{"compound": "Sn4PSe3", "space_group": "I4/mmm", "system": "(100) slab, film thickness 5.8 Å", "method": "HSE06", "theoretical energy band gap [eV]": 0.0}
{"compound": "Ta5Ti2", "space_group": "I4/mmm", "system": "(100) slab, film thickness 4.9 Å", "method": "HSE06", "theoretical energy band gap [eV]": 0.0}
{"compound": "Pd2Pt4Nb", "space_group": "C2/m", "method": "HSE06", "theoretical energy band gap [eV]": 0.0}
{"compound": "MoZrO4", "space_group": "I41/amd", "system": "(110) slab, film thickness 3.5 Å", "method": "r2SCAN", "theoretical energy band gap [eV]": 0.9}